Computed values

Crystal & Space group & Case & Functional & Remark & Result \\
\hline
orthorhombic GeWO$_{5}$ & Pmma & +1.5% uniaxial strain along [100] & DFT-LDA & - & volume 10.8 Å³ per atom \\
trigonal Pb$_{5}$Ge$_{11}$ & P3m1 & +3% biaxial strain in the (0001) plane & r2SCAN meta-GGA & - & strain normal to the (0001) plane -1.232 % \\
tetragonal AlGaSb$_{2}$ & P-4m2 & +3% uniaxial strain along [110] & TPSS & - & energy relative to the unstrained cell 4.729 meV/atom; uniaxial stress, positive in tension 1.751 GPa \\
MoSeTe & - & 2D sheet & DFT (PBE) & - & mean electron effective mass 0.61 electron masses \\
cubic Rh$_{4}$ZnCaO$_{8}$ & F-43m & - & MACE-MPA-0 (machine-learned potential) & - & lowest optical phonon at the zone centre (negative if imaginary) 127.8 cm⁻¹ \\
Fe2Se3O9 & P63/m & - & LDA+U & not the ground state & computed band gap 1.60 eV \\
ZrNCl & - & 2D sheet, +1.2% biaxial strain in its plane & revPBE & - & ionization potential 6.46 eV \\
tetragonal IrLaGe$_{3}$ & I4mm & +2% biaxial strain in the (001) plane & MACE-MPA-0 (machine-learned potential) & - & energy relative to the unstrained cell 9.685 meV/atom; mean in-plane stress, positive in tension 3.695 GPa \\